[r2SCAN] Ir-substituting P at the [001] symmetric tilt Σ5 (310) grain boundary in CsCl-type IrAl, solute replacing Ir at 0.1 Å from the GB plane, coverage of 1 atom per 0.85 nm² (remark: not checked against measurements; the solute relaxes over 1 Å off that site): solute segregation energy, referenced to a substitutional site in bulk IrAl (negative values favour segregation) = -2.08 eV